First-principles data

Compound & Space group & System & Method & Remark & Work function [eV] \\
\hline
trigonal Zr6CN2 & P-31m, #162 & (10-10)-oriented surface, 19.6 Å film & r²SCAN+SOC & - & 3.06 \\
hexagonal Hf3PtCu2Zn3 & P-62m, #189 & (10-10)-oriented surface, 11.8 Å film & r²SCAN+SOC & - & 3.91 \\
NbAu & P4/mmm & (110) surface, 12.0 Å film & PBEsol & - & 4.40 \\
BaMgGa3 & - & (100) film, about 14 Å thick, with Al for the outermost Ga & HISS & - & 3.51 \\
HfTaS2Se2 & P2/m & sheet, 1 layer & r²SCAN+D3(BJ) & doubtful & 5.04 \\
rhombohedral Mg3TiRh4 & R-3m, #166 & (11-20)-oriented surface, 10.9 Å film & HSE06 & - & 4.14 \\
MgCu2In & - & slab model of the (110) surface, about 11 Å thick, with Ag for the outermost Cu & HSE06 & doubtful & 4.29 \\
Hf2NbMoC4 & R3m & (11-20) surface, 8.0 Å film & AM05 & - & 3.41 \\
orthorhombic ordered Mg1.5Zn1.5Ga & Cmcm, #63 & (110)-oriented surface, 7.7 Å film & N12 & - & 3.45 \\
monoclinic Fe3Pt4Ni2 & C2/m, #12 & (100)-oriented surface, 3.9 Å film & AM05 & - & 4.22 \\
Hf2Pt2GaBi & - & slab model of the (110) surface, about 9 Å thick, with P for the outermost Bi & HSE06 & - & 4.19 \\
IrCo2AgAl4 & R-3m & (11-20) surface, 10.4 Å film & HSE06 & - & 4.88 \\
orthorhombic ordered W0.5Mo0.5Te2 & Pmn2_1, #31 & atomically thin sheet, 2 layers & rev-vdW-DF2 & - & 4.69 \\
tetragonal Hf4NbZn5 & P4/mmm, #123 & (101)-oriented surface, 13.0 Å film & HSE06 & - & 4.00 \\
Sc3Rh2 & - & (0001) film, about 11 Å thick, with Hf for the outermost Sc & r2SCAN & - & 2.98 \\
tetragonal Y5NiSe4 & I4/m, #87 & (110)-oriented surface, 12.6 Å film & r²SCAN+rVV10 & - & 3.18 \\